Calculated properties

Q: What does DFT-r2SCAN give for MgO [R-3m]?
A: The m_e* is 0.49 mₑ.

Q: What does DFT-r2SCAN give for olivine-type CaMgGeO4?
A: The m_e* is 0.44 mₑ.